First-principles data

amorphous SiO2 with a surface F density of 4.1 nm⁻², reaction F* + BuSH → SBu* + HF (BuSH = butanethiol), surface cell area 1.45 nm², p = 10 Pa
functional: transition-state theory on r2SCAN+rVV10
remark: this method missed its lab check on sticking probabilities; one patch of a glass that a learned potential made; the slab has a lower form; with estimated vibrations
log₁₀ of the net reaction rate per surface site (s⁻¹) at 150 °C, side reactions ignored: -14.6
log₁₀ of the net reaction rate per surface site (s⁻¹) at 250 °C, side reactions ignored: -11.9
log₁₀ of the net reaction rate per surface site (s⁻¹) at 350 °C, side reactions ignored: -10.0
log₁₀ of the net reaction rate per surface site (s⁻¹) at 450 °C, side reactions ignored: -8.7

a-Si3N4 with 4.3 NH2/nm² and 4.3 NH/nm², reaction [C4H10O3Si]H* + HfCl4 → [C4H10O3Si]HfCl3* + HCl at a full inhibitor layer of butyltrihydroxysilane (bound by Si(nBu)(OH)3 + NH2* → SiC4H11O3* + NH3; 3.4 per nm²), less one molecule per cell,, surface cell area 1.16 nm², p = 10 Pa
functional: transition-state theory on rev-vdW-DF2//r2SCAN+rVV10
remark: not checked against measurements; its edge-sharing tetrahedra may be unusually reactive; no saddle was found; one patch of a glass that a learned potential made; the products lie above the transition state; the reference layer relaxed to a lower form; the slab has a lower form; with estimated vibrations
log₁₀ of the net reaction rate per surface site (s⁻¹) at 150 °C, side reactions ignored: 4.0
log₁₀ of the net reaction rate per surface site (s⁻¹) at 250 °C, side reactions ignored: 4.1
log₁₀ of the net reaction rate per surface site (s⁻¹) at 350 °C, side reactions ignored: 4.0